Calculated properties

Compound	Space group	Case	Method	Result
cubic AuSnSb	P2_13	+2% (001) biaxial strain	HSE06	electronic DOS in a window of about ±0.4 eV centered on the Fermi energy 0.314 states/eV per atom
tetragonal La2Y4Li5Au	I4/mmm	-	vdW-DF2	electronic DOS in a window of about ±0.4 eV centered on the Fermi energy 1.139 states/eV per atom
trigonal NiGe4	P3_121	+2% biaxial strain parallel to (0001), zero out-of-plane strain	PBEsol	electronic DOS in a window of about ±0.4 eV centered on the Fermi energy 0.387 states/eV per atom; strain-induced change in total energy 8.284 meV atom⁻¹; average in-plane stress (tensile positive) 4.113 GPa
monoclinic Mn7Fe2O6	C2/m	using the Mn7Ga2O6 cell parameters	PBEsol	electronic DOS in a window of about ±0.4 eV centered on the Fermi energy 0.668 states/eV per atom; spin polarization P close to the Fermi level 33.21 %; highest spin magnetic moment among all atomic sites 3.110 μB